First-principles data

compound, space group, system, method, remark, result
a single Au adatom on graphene, -, -, r2SCAN+rVV10, this method missed its lab check on barriers, hopping diffusion barrier E_hop along the lowest-barrier direction 0.028 eV
amorphous In2O3, -, "O atom (bonded to 4 In at 2.18 to 2.35 Å), defect-free, quenched sample 2", r2SCAN with semicore states, "such values missed their lab check; a learned potential made the glass; the sign means little, as η is near 1", C_Q(¹⁷O) 2.71 MHz
β-Si3N4, P63/m, "Zr on Si's site, charge -1, spin 1/2, about Cs symmetry, nucleus: Si with 4 N at 1.67 to 1.76 Å, 2.93 Å from the atom with the most spin, mean of 2 alike", HSE06, the isotropic part lacks core polarization, eigenvalue of A(²⁹Si) closest to zero 2.41 MHz; ²⁹Si hyperfine parameter A2 (principal values ordered by magnitude) 2.77 MHz; ²⁹Si principal hyperfine coupling constant of largest magnitude -9.38 MHz
TiN(100) (clean surface), -, "C atom (bonded to 2 H, C and Al; one of 2 alike) of intact adsorbed AlEt3, coverage 0.86 per nm²", RPBE ΔSCF on r2SCAN+rVV10 geometries, not checked against measurements; the hole is probably overscreened in this small cell, "core-level C 1s binding-energy shift (relative to C bonded to 2 H, C and Al in gaseous AlEt3, after adding the adsorbate-free surface's work function) -2.18 eV"